half-Heusler MgPtSn(110) by RPBE => adsorption energy of H by RPBE -0.01 eV, adsorption energy of CO by RPBE -0.84 eV, adsorption energy of H less that of CO by RPBE 0.83 eV